Computed values

crystal, system, method, remark, result
O_i in amorphous InGaZnO4 with a low mass density of 4.75 g/cm³, "at a site where it rests at charge 0 as a peroxide ion, with O bonded to Zn at 1.95 Å, In at 2.15 Å, and O bonded to Zn at 2.12 Å, In at 2.29 Å, In at 2.31 Å, Fermi level at the conduction band minimum, against ½O2", DFT-r2SCAN, "a learned potential made the glass; not checked against measurements, and a related check on crystals missed; one site in one model", ΔEf (charge 0) 0.77 eV; ΔEf (charge -2) -0.99 eV
"hydroxylated monoclinic HfO2(-111), with 2.3 terminal OH and 2.3 bridging OH per nm²", "band of the antisymmetric C-H stretch of CH3 bonded to O (6 modes per cell) at the reacting site after the step O-H* + Hf(OMe)4 → O-Hf(OMe)3* + MeOH, 1.3 nm² cell", DFT-PBEsol, such values missed their lab check in r2SCAN+rVV10; the product may have lower forms, harmonic vibrational frequency (intensity-weighted average) 2983 cm^-1
adsorbed PH3 on Cu(111), -, RPBE//rev-vdW-DF2, the same calculation in rev-vdW-DF2 missed its lab check on binding energies, Gibbs adsorption energy within the harmonic approximation at 200 °C and 10 Pa 0.84 eV; Gibbs adsorption energy within the harmonic approximation at 300 °C and 10 Pa 1.05 eV; Gibbs adsorption energy within the harmonic approximation at 400 °C and 10 Pa 1.25 eV
adsorbed CH on the Al-terminated γ-TiAl(110) surface, -, rev-vdW-DF2, -, shortest C–Al bond length between adsorbate and surface 2.07 Å; shortest C–Ti bond length between adsorbate and surface 2.14 Å; C–H bond distance in the adsorbate 1.11 Å
gaseous ZrF2Cl, name: chlorodifluorozirconium, CCSD(T)//ωB97X-D3(BJ), not checked against measurements, first adiabatic ionization energy 7.95 eV; electron affinity (vertical) 1.18 eV; adiabatic electron affinity 1.24 eV; vertical detachment energy (VDE) of the anion 1.31 eV
conversion of adsorbed CH2C and adsorbed oxygen into adsorbed CHC and adsorbed OH on W(110), -, rev-vdW-DF2, not checked against measurements, "reaction energy E_rxn, non-interacting separate adsorbates 0.17 eV"
"Cl–Sc pair (neutral atoms, isolated)", "lowest state identified, spin-unrestricted SCF", scalar-relativistic Hartree-Fock, unlike r2SCAN's, excess of α over β electrons at an interatomic distance of 0.2 Å 4; excess of α over β electrons at an interatomic distance of 0.25 Å 2; excess of α over β electrons at an interatomic distance of 0.35 Å 2; excess of α over β electrons at an interatomic distance of 0.4 Å 2; excess of α over β electrons at an interatomic distance of 1.1 Å 4; excess of α over β electrons at an interatomic distance of 1.2 Å 0.00
otherwise H-covered Si(110), "reaction SiH3CH3(g) → SiH2CH3* + H* (dissociative adsorption) at two bonded surface atoms (bare Si and bare Si), 1.25 nm² cell", r2SCAN+rVV10, not checked against measurements, adsorption energy before reaction (negative if bound) -0.51 eV; reaction energy relative to the separated reactants -2.40 eV
bcc Fe, Ru_Fe center, DFT-PBEsol, -, local moment of the impurity atom 0.4 μ_B; ΔM_tot (defective minus pristine cell) -1.0 μ_B
the reaction WOF2* → WF2* + O* on Si-terminated tetragonal WSi2(112), -, r2SCAN+rVV10//rev-vdW-DF2, this method puts whole depositions too far uphill; the surface itself rearranges, "reaction energy E_rxn, non-interacting separate adsorbates -0.23 eV"
oxygen-deficient Y-doped rutile TiO2 (2 Ti-site Y and 1 O vacancy in 16 f.u.), "space group P1, lowest-energy configuration sampled, fully relaxed at zero pressure, a ≤ b in the parent rutile frame", DFT-PBEsol, "the same calculation in r2SCAN+rVV10 missed its lab check; the rutile cell is partly reconstructed; the rutile cell can't hold a distortion that may lower it; the cell is polar, so this may be a frozen ferroelectric's response; undoped rutile TiO2 comes out much too soft", soft-mode wavenumber along a 223 cm^-1; b-axis soft-mode frequency 75 cm^-1; soft TO mode frequency for E ∥ c 61 cm^-1; a-axis soft-mode contribution normalized to the a-axis ionic dielectric constant 0.11; relative weight of the soft mode in the phonon part of the permittivity (E ∥ b) 0.14; Δε_soft/ε_ion along c 0.39
formation of Si(OH)3(OC(O)(CH3)) and H2O from CH3COOH and Si(OH)4 in water, "1 M undissociated species in pure water, implicit solvent only", ωB97M-V/C-PCM//B3LYP-D4, checked against only a few measurements, change in Gibbs energy on reaction at 25 °C 23.3 kJ mol⁻¹